Calculated properties

compound	symmetry	system	method	volume [Å³/atom]
CsSrBiBr<sub>6</sub>	P-31c	-	r2SCAN meta-GGA	45.1
SrCaNi<sub>4</sub>F<sub>12</sub>	C2/m	-1% equibiaxial strain in (001)	DFT (PBEsol)	13.0
NaCo4F13	I-4	-	PBE+U	11.7
CsBrCl<sub>6</sub>	C2/m	-	OFR2	32.0